Simulation summary

formula  space group  system  functional  calculated bandgap [eV]
RhAsSe  Pca21  -  r2SCAN meta-GGA  1.03
ordered Sr<sub>0.75</sub>Ca<sub>0.25</sub>Br<sub>2</sub>  I4/mmm, no. 139  uniaxial ε_[001] = +3%, ε<sub>⊥</sub> = 0  HSE06 hybrid DFT  5.02
Cu2ZnSiSeSTe2  Cm  -  HISS  1.40
Pt1 Ti4 Zn1  P4/mmm, no. 123  -  vdW-DF3-opt2  0.00
La4 P3 Se1  I4/mmm, no. 139  -  r2SCAN meta-GGA  0.00
C1 Ga1 W2  P6<sub>3</sub>/mmc, no. 194  at 6 gigapascals  HSE12  0.00
Ta3 V1  Cmcm, no. 63  -  HISS  0.00
Mo2 V1  I4/mmm, no. 139  -  HISS  0.00